Calculated properties

tetragonal V$_2$FePt$_9$ in P4/mmm
functional: PET-OMat-S (machine-learned potential)
G$_{VRH}$: 89.38 GPa
modulus of elasticity (Hill average): 236.2 GPa
elastic tensor component C$_{11}$: 302.6 GPa
elastic tensor component C$_{12}$: 181.8 GPa
elastic tensor component C$_{13}$: 180.5 GPa
elastic tensor component C$_{33}$: 290.2 GPa

trigonal Nb$_5$CrC$_3$N$_3$ in P3m1
functional: PET-OMat-S (machine-learned potential)
G$_{VRH}$: 164.9 GPa
modulus of elasticity (Hill average): 416.5 GPa
elastic tensor component C$_{11}$: 495.4 GPa
elastic tensor component C$_{12}$: 168.5 GPa
elastic tensor component C$_{13}$: 164.0 GPa
elastic tensor component C$_{33}$: 671.9 GPa